We ran r2SCAN on Ba2Pd7Al12 (P-6) and found that its Fermi-level density of states is 0.44 per eV per atom.
When GaCuPtTi (#216) is calculated with r2SCAN, the Fermi-level density of states is 0.30 per eV per atom.
When Sn2Ti4C (#139) is calculated with r2SCAN, the Fermi-level density of states is 0.42 per eV per atom.
We ran r2SCAN on Hf3Zr3NiSn2 (P-62m) and found that its Fermi-level density of states is 0.75 per eV per atom.
When Cr2LuSi2 (#139) is calculated with r2SCAN, the Fermi-level density of states is 0.43 per eV per atom.
When In3TiHf4 (#123) is calculated with r2SCAN, the Fermi-level density of states is 0.90 per eV per atom.
When PtNbZr2 (#123) is calculated with r2SCAN, the Fermi-level density of states is 0.75 per eV per atom.
When Hf2Co12Si7 (P-6) is calculated with r2SCAN, the Fermi-level density of states is 0.54 per eV per atom.
We ran r2SCAN on Ga9Mg2La3 (#71) and found that its Fermi-level density of states is 0.30 per eV per atom.
We ran r2SCAN on Ir2NiScB (#123) and found that its Fermi-level density of states is 0.12 per eV per atom.
When PtRh4V5 (#123) is calculated with r2SCAN, the Fermi-level density of states is 0.90 per eV per atom.
We ran r2SCAN on InIrSm (#189) and found that its Fermi-level density of states is 0.70 per eV per atom.